Task: estimate the r2SCAN meta-GGA result for Be7Si2O11 (Pna21).
Answer: crystal density 3.02 g cm⁻³, energy relative to the most stable decomposition products 63 meV per atom and cohesive energy 6.27 eV/atom

Task: estimate the r2SCAN meta-GGA result for Ca7Ni13 (Cmcm).
Answer: elastic shear modulus 40 GPa and E 105 GPa

Q: What does HSE06 hybrid DFT give for RbK5Si6B18 (Cm)?
A: The calculated electronic band gap is 3.17 eV.

Q: What does r2SCAN+U give for MgNi4O8 (R-3m)?
A: The average volume per atom is 10.4 Å³/atom.

Q: What does r2SCAN+rVV10 give for Ag2BiGeO5 (P-1)?
A: The crystal density is 7.73 g cm⁻³, the energy relative to the most stable decomposition products is 101 meV per atom and the cohesive energy is 4.02 eV/atom.

Task: estimate the r2SCAN meta-GGA result for BaZnTi2N4 (P-62c).
Answer: average volume per atom 16.9 Å³/atom

Q: What does HSE06 hybrid DFT give for CsMn2TlSb2 (P4mm)?
A: The calculated smallest valence-to-conduction band separation at the same k-point is 0.62 eV.

Task: estimate the r2SCAN meta-GGA result for MnFe2Ir (Amm2).
Answer: bulk elastic modulus 195 GPa

Task: estimate the r2SCAN meta-GGA result for K3DyF6 (Fm-3m).
Answer: average volume per atom 19.9 Å³/atom

Q: What does a learned potential, on a structure that the potential relaxed and DFT didn't give for RhZrSbSe5 (C2/m)?
A: The MLIP-relaxed volume (no DFT relaxation) is 23.35 Å³/atom, the energy of formation ΔEf from a machine-learned interatomic potential at the geometry optimized with that potential rather than DFT is -0.831 eV/atom and the energy relative to competing phases from a machine-learning potential, on a geometry optimized with the potential but not with DFT is 63 meV per atom.

Q: What does r2SCAN+rVV10 give for Hg2ZnO3 (P21)?
A: The average volume per atom is 16.1 Å³/atom.

Task: estimate the r2SCAN+rVV10 result for HgInTe2 (R-3m).
Answer: formation enthalpy -0.29 eV/atom

Q: What does r2SCAN+rVV10 give for ZrWS5 (Pc)?
A: The crystal density is 5.12 g cm⁻³, the energy relative to the most stable decomposition products is 30 meV per atom and the cohesive energy is 5.44 eV/atom.

Q: What does r2SCAN meta-GGA give for the (201) facet of Mn3Ni4Ge (P4/mmm)?
A: The surface energy γ is 1.58 J/m2.

Q: What does r2SCAN+U give for MgV4O10 (P-1)?
A: The crystal density is 3.54 g cm⁻³ and the energy relative to the most stable decomposition products is 20 meV per atom.

Task: estimate the r2SCAN meta-GGA result for BeB9O13(OH)3 (P1).
Answer: formation enthalpy -2.30 eV/atom

Task: estimate the r2SCAN+rVV10 result for the (11-20) facet of Be4As2S (P3m1).
Answer: E_vac − E_VBM 5.01 eV

Q: What does r2SCAN meta-GGA give for the (10-10) facet of TaReB4 (P-6m2)?
A: The surface energy γ is 2.89 J/m2.

Task: estimate the r2SCAN+U result for V3BO6 (Pnma).
Answer: calculated electronic band gap 0.64 eV

Task: estimate the r2SCAN+rVV10 result for Rb2SrMn4P4 (I4/mmm).
Answer: average volume per atom 21.9 Å³/atom

Q: What does r2SCAN meta-GGA give for the (10-1) facet of Ca2PdWO6 (P21/c)?
A: The surface energy γ is 0.68 J/m2.

Task: estimate the r2SCAN+U result for FeVO2(OH)2 (P21/m).
Answer: net magnetization 0.00 Bohr magnetons per atom

Task: estimate the r2SCAN+rVV10 result for SiP2N4S (P21).
Answer: average volume per atom 12.8 Å³/atom

Task: estimate the r2SCAN meta-GGA result for IrAlH6 (P312).
Answer: formation enthalpy -0.23 eV/atom

Task: estimate the r2SCAN meta-GGA result for MgAuAl3 (Cmcm).
Answer: crystal density 5.64 g cm⁻³, cohesive energy 3.39 eV/atom and density of states at the Fermi level 0.399 per eV per atom

Task: estimate the r2SCAN meta-GGA result for the (101) surface of TmB12C2 (Imma).
Answer: work function Φ 4.17 eV

Task: estimate the r2SCAN+rVV10 result for CuInSn2SiN4 (P1).
Answer: crystal density 4.77 g cm⁻³, energy relative to the most stable decomposition products 165 meV per atom, cohesive energy 4.42 eV/atom and density of states at the Fermi level 0.17 per eV per atom

Task: estimate the r2SCAN meta-GGA result for Al2ZrN3 (R3m).
Answer: crystal density 4.67 g cm⁻³, energy relative to the most stable decomposition products 69 meV per atom, cohesive energy 6.21 eV/atom and density of states at the Fermi level 0.04 per eV per atom

Task: estimate the r2SCAN meta-GGA result for the (221) facet of Ba2HF3 (Pn-3m).
Answer: surface energy γ 0.41 J/m2

Task: estimate the r2SCAN meta-GGA result for SrPtAl (P-6m2).
Answer: formation enthalpy -0.87 eV/atom

Task: estimate the r2SCAN+rVV10 result for AgSi3As5 (P63mc).
Answer: crystal density 4.76 g cm⁻³, energy relative to the most stable decomposition products 128 meV per atom, cohesive energy 3.63 eV/atom and density of states at the Fermi level 0.20 per eV per atom

Q: What does r2SCAN meta-GGA give for Mn2CoRh (Immm)?
A: The average volume per atom is 13.1 Å³/atom.